DFT results

Compound, Space group, System, Theory, Remark, Formation energy [eV]
ordered AlP0.75As0.25, Amm2, "neutral P_i defect, 32-atom cell, from the pure elements", PBEsol+D3(BJ), doubtful: it includes the strain energy of another functional's geometry, 2.8
CsK2InCl6, R3, "neutral In vacancy, 40-atom cell, from the pure elements", LDA, doubtful: it includes the strain energy of another functional's geometry, 7.1
AuBa2O2I, R-3m, "neutral V_Au defect, 24-atom cell, from the pure elements", r²SCAN, -, 2.3
AlNa3As2, Ibam, "neutral V_Al defect, 48-atom cell, from the pure elements", r²SCAN, -, 3.8
MgZn4Se4Te, Cm, "neutral Se vacancy (site 4 of 4), 30-atom cell, from the pure elements", vdW-DF-cx, doubtful: it includes the strain energy of another functional's geometry, 3.5
manganese metal (Mn), P63/mmc, "neutral V_Mn defect (site 2 of 2), 36-atom cell, from the pure elements", r²SCAN, -, 2.7
CdVI4, -, "neutral v_V defect in a sheet, 36-atom cell, from the pure elements", MACE-MPA-0 (machine-learned potential), -, 0.1
PtScGe, Pnma, "neutral Pt_i defect, 24-atom cell, from the pure elements", PBEsol, -, 1.7
Zn3CdMg3O7, Cm, "neutral V_Zn defect (site 3 of 3), 28-atom cell, from the pure elements", r²SCAN, -, 6.4
Ga3BAs4, P1, "neutral V_As defect (site 1 of 4), 32-atom cell, from the pure elements", r²SCAN, -, 3.0
AgAuZrHf, P4mm, "neutral Zr_Hf defect, 32-atom cell, from the pure elements", r2SCAN+SOC, doubtful: it includes the strain energy of another functional's geometry, 0.0
RhPO5, C2/c, "neutral V_O defect (site 2 of 3), 28-atom cell, from the pure elements", vdW-DF-cx, doubtful: it includes the strain energy of another functional's geometry, 2.0
W2MoSe2Te4, P-6m2, "neutral W-on-Te antisite (site 2 of 2), 36-atom cell, from the pure elements", rVV10, -, 4.0
Al2Ga4P3As3, Pm, "neutral Al_As defect (site 1 of 3), 24-atom cell, from the pure elements", SevenNet-0+D3(BJ) (machine-learned potential), -, 2.4
CoTa6C3S6, C2/m, "neutral V_C defect (site 1 of 2), 32-atom cell, from the pure elements", HSE06, doubtful: it includes the strain energy of another functional's geometry, 2.5
W2ReO9, Cmmm, "neutral O vacancy (site 4 of 4), 24-atom cell, from the pure elements", PBEsol, -, 4.4